manganese zirconium selenide (MnZr2Se4) in #12, element: Mn | r2SCAN+U (U by linear response) | E_g (r2SCAN+U, own U, V = 0) 1.05 eV
scandium indium nitride (Sc7In3N2) in #139, element: Sc | r2SCAN+U (U by linear response) | E_g (r2SCAN+U, own U, V = 0) 0.00 eV